DFT results

Calculations on I substituting for Te in NiIn2Te4 [I-4] (1 in 20) with optPBE-vdW (remark: doubtful: it includes the strain energy of another functional's geometry) yield a substitutional energy of -0.42 eV.